Calculated properties

According to DFT-HSE06, Cr_Hf in HfZrO4 [Pc] (overall spin moment 2 μB when the defect charge is 0, 3 μB when it is -1) (remark: such energies were too low in their lab check) has a vertical emission energy for radiative electron capture at charge state 0 of 2.60 eV and a vertical optical ionization energy, electron to the conduction band, initial charge state -1 of 5.11 eV. At the HSE06 on r²SCAN+rVV10 geometries level, Pca2₁ Hf0.5Zr0.5O2 with 6.25% Ca on cation sites, compensated by vacancies on 3.12% of O sites ((111) layer under equibiaxial strain of 0%, one Hf15Zr15Ca2O62 special quasi-random cell, domain-wall-free polarization reversal through the tetragonal phase) (remark: not checked against measurements; the tetragonal structure is distorted) shows a ferroelectric switching energy barrier of 46.3 meV per formula unit. According to DD-PBE0 on HSE06 geometries, a nearest-neighbor Ca_Al–O_N pair in w-AlN (charge +1, spin 1/2, about C1 symmetry, nucleus: Al with 4 N at 1.86 to 1.91 Å, 1.91 Å from the atom with the most spin) (remark: the isotropic part lacks core polarization) has a ²⁷Al isotropic hyperfine coupling constant of -28.0 MHz and a b(²⁷Al) = (A∥ − A_iso)/2 of 0.88 MHz. At the DFT-HSE06 level, a nearest-neighbor Sn_In–V_Ga pair in CuAu-type InGaAs2 (alloy with ordered site occupancies, energetically preferred defect structure taken separately for each charge) (remark: not checked against measurements) shows a lowest principal elastic dipole moment at charge -2 and EF = Ev (positive sign: defect expands the lattice) of -7.0 eV, an intermediate principal double-force moment of the defect (elastic dipole, positive = expansive), charge -2, Fermi level at the top of the valence band of -6.5 eV and an elastic dipole tensor, max. principal value (q = -2, EF at VBM, > 0 for expansion) of -4.1 eV.